Calculated properties

In₄GaP₄Sb [Cm], point defect Se_P (site 2 of 4), 1 of 12 replaced / optB88-vdW (remark: doubtful: it includes the strain energy of another functional's geometry) / energy of substitution 0.1 eV
Hf₃TiS₄Se₄ [P3̄m1], neutral point defect Oᵢ, vs. pure elements, 36 atoms/cell / r²SCAN+D3(BJ) (remark: doubtful) / formation energy -1.5 eV